Computed values

Crystal, Space group, Case, Method, Average nearest-neighbor outward relaxation at the defect site [Å], Maximum change in position of a host atom [Å]
francium manganese fluoride (FrMnF3), Pm-3m, "neutral Mn vacancy, 30-atom supercell", GGA-PBEsol, 0.377, 0.441
barium strontium indium oxide (Ba2SrInO), P4/mmm, "neutral In vacancy, 40-atom supercell", r²SCAN, 0.073, 0.234
CsNa2H2F, Immm, "neutral F vacancy, 30-atom cell", r²SCAN, 0.071, 0.162
MnIn2GeO6, R3, "neutral In vacancy (site 2 of 2), 40-atom cell", r²SCAN, 0.143, 0.332